When orthorhombic Hf$_2$Zr$_4$GaSb$_2$ (Amm2, #38) is calculated with rSCAN (remark: doubtful: it includes the strain energy of another functional's geometry), the excess enthalpy over a mechanical mixture of P-62m Hf$_6$GaSb$_2$ and P-62m Zr$_6$GaSb$_2$ is -31.81 meV/atom.